First-principles data

At the PBE0-D3(BJ) level, the gas-phase reaction Hf(NHtBu)(OMe)3 → Hf(OMe)3 + NHtBu (remark: not checked against measurements) shows a reaction entropy at a temperature of 298 K and a pressure of 1 bar of 199 J/(mol K).
According to r2SCAN+rVV10//rev-vdW-DF2, the reaction Sc(Me-amd)3* → Sc(CH3NC(CH3)NCH2)(Me-amd)2* + H* on Sc/Si-terminated ScSi(010) (axes c < a < b) (Me-amd: N,N'-dimethylacetamidinate) (remark: this method puts whole depositions too far uphill) has a Δ_rE for separately adsorbed species of 0.01 eV.